loss of one N atom from adsorbed CH2N to the Mo(110) surface, leaving CH2* and N* | RPBE//rev-vdW-DF2 (remark: not checked against measurements) | energy change of the surface reaction, each species adsorbed on its own: -0.51 eV
reaction Al(CH3CH(CH2)CH3)2(iPr-amd)* → Al(CH3CH(CH2)CH3)(iPr-amd)* + CH3CH(CH2)CH3* on Al-terminated θ-CuAl2(001), iPr-amd: N,N'-diisopropylacetamidinate | rev-vdW-DF2 (remark: this method puts whole depositions too far uphill) | energy change of the surface reaction, each species adsorbed on its own: -0.61 eV
loss of one H atom from adsorbed C2H5 to the surface, forming C2H4* and H*, on Si-terminated CoSi2(111) | RPBE//rev-vdW-DF2 (remark: not checked against measurements) | energy change of the surface reaction, each species adsorbed on its own: 0.68 eV
the reaction RhCl(PF3)2* + Al* → Rh(PF3)2* + AlCl* on Rh(111) | RPBE//rev-vdW-DF2 (remark: this method puts whole depositions too far uphill) | energy change of the surface reaction, each species adsorbed on its own: -1.29 eV
methylated amorphous SiO2 (a model of SiOCH), with 2.8 Si-CH3 and 1.4 OH per nm², reaction O-H* + Ru(acac)3 → O-Ru(acac)2* + Hacac (Ru(acac)3 = tris(acetylacetonato)ruthenium) at a full inhibitor layer of (dimethylamino)trimethylsilane (bound by SiMe3(NMe2) + H* → SiC3H9* + C2H7N; 0.7 per nm²), 1.45 nm² cell | HSE06-D3(BJ)//r²SCAN+rVV10 (remark: not checked against measurements; one patch of a glass that a learned potential made; the separated products may be too high; the slab may have a lower form) | net reaction energy with reactants and products at infinite separation: 1.15 eV
loss of one H atom from adsorbed CH3CH to the Al/Ir-terminated IrAl(110) surface, leaving CH3C* and H* | optB88-vdW//rev-vdW-DF2 (remark: not checked against measurements) | energy change of the surface reaction, each species adsorbed on its own: -0.43 eV
the reaction SiCl(CH3)2* → Si(CH3)2* + Cl* on Ir(111) | r²SCAN+rVV10//rev-vdW-DF2 (remark: not checked against measurements) | energy change of the surface reaction, each species adsorbed on its own: -0.24 eV
formation of cyclo[CH2CH2CH2CHCH]* and H* from cyclo[CH2CH2CH2CH2CH]* on the NiAl(110) facet with Al/Ni termination | optB88-vdW//rev-vdW-DF2 (remark: not checked against measurements) | energy change of the surface reaction, each species adsorbed on its own: 0.00 eV
loss of one H atom from adsorbed CH2CCH2 to the Ru(0001) surface, leaving CH2CCH* and H* | r²SCAN+rVV10//rev-vdW-DF2 (remark: not checked against measurements) | energy change of the surface reaction, each species adsorbed on its own: -0.56 eV
Si(100)-2×1:H, with a single H on every dimer atom, reaction Mo(MeCp)(CO)2(NO) → MoC8H7NO3* (in which the surface's Si-Si bond parts; Mo(MeCp)(CO)2(NO) = dicarbonyl(methylcyclopentadienyl)(nitrosyl)molybdenum), slab cell with a surface area of 1.18 nm² | r²SCAN+rVV10 (remark: not checked against measurements; other bonds change too) | reaction energy to the adsorbed products, relative to the separated reactants: -0.89 eV
I atom transfer from adsorbed SiBr2I2 to the Si-terminated (112) surface of tetragonal MoSi2, leaving SiBr2I* | optB88-vdW//rev-vdW-DF2 (remark: not checked against measurements; an adsorbate has partly split) | energy change of the surface reaction, each species adsorbed on its own: -0.54 eV
CH3N(C)CH2CNC* dissociation into CH3N(C)CH2C* and CN* on Ni(111) | optB88-vdW//rev-vdW-DF2 (remark: not checked against measurements) | energy change of the surface reaction, each species adsorbed on its own: -0.38 eV